Calculated properties

Crystal	Symmetry	System	Functional	Remark	Result
Sn	-	(001)-cut slab, about 9 Å thick, with Si for the outermost Sn	r2SCAN meta-GGA	doubtful	work function 4.2 eV
HfZrCN	R3m	-	SevenNet-0 (machine-learned potential)	-	volume 12 Å³/atom
orthorhombic HfZr2SiO8	#35	-	DFT (PBE)	-	lattice constant a 6.665 Å; lattice constant b 6.688 Å; lattice constant c 6.273 Å
GaAs	P3m1	Pb substituting for Ga, 1 in 18	DFT (PBE)	-	lattice constant a 4.114 Å; lattice constant c 6.724 Å; mean distance from the doped site to its 4 nearest neighbours 2.745 Å; change in volume per atom 2.820 %
AlAs	-	(110) film, about 8 Å thick, with Sb for the outermost As	PBE0@PBE	-	computed band gap 1.7 eV
wilkmanite (Ni3Se4)	-	(001)-oriented surface, 5.3 Å film	DFT (PBE)	doubtful: it includes the strain energy of another functional's geometry	surface energy 0.7 J/m2
SrCaF4	P4/mmm	-	r2SCAN meta-GGA	-	computed band gap 7.4 eV
cubic WCoBa2O6	#225	-	r2SCAN+rVV10	doubtful	density of states within about 0.4 eV of the Fermi level 0.259 states/eV per atom; spin polarisation near the Fermi level -99.92 %